NbCuZn2 (P4/mmm) / DFT-PBEsol (remark: without LO-TO splitting) / highest zone-center phonon frequency 237 cm-1
Ta4NiIr7 (C2/m), (001) biaxial strain, ε = -1% / PET-OMat-S (machine-learned potential) (remark: without LO-TO splitting) / highest zone-center phonon frequency 207 cm-1